When a neutral Nb-on-Mo antisite defect (site 3 of 3) in TaNbMo6 (P4/mmm) (supercell size: 32 atoms) is calculated with HSE06 hybrid DFT, the D(E) averaged from about 0.4 eV below to about 0.4 eV above EF is 0.427 states/eV per atom.